ScCaSe₂ (R-3m) by SOGGA (remark: doubtful: it includes the strain energy of another functional's geometry) -> enthalpy of formation -1.79 eV/atom
IrRu₂W (Cmcm) by SCAN+rVV10 -> enthalpy of formation -0.29 eV/atom
PdLaSi (I4₁md) by MS-PBEl (remark: doubtful: it includes the strain energy of another functional's geometry) -> enthalpy of formation -0.92 eV/atom
ordered In₀.₂₅Al₀.₁₂₅Ga₀.₆₂₅P₀.₇₅Sb₀.₂₅ (Cm) by r2SCAN -> enthalpy of formation -0.34 eV/atom
Zn₂Ag₂MgSr (P-3m1) by MACE-MPA-0 (machine-learned potential) -> enthalpy of formation -0.24 eV/atom
Al₃N₂P (Cmc2₁) by PBEsol -> enthalpy of formation -1.08 eV/atom
CaRu2SO5 (Cm) by PBEsol -> enthalpy of formation -1.32 eV/atom
NiIrSe₄ (C2/m) by HSE06+D3(BJ) (remark: doubtful: it includes the strain energy of another functional's geometry) -> enthalpy of formation -0.36 eV/atom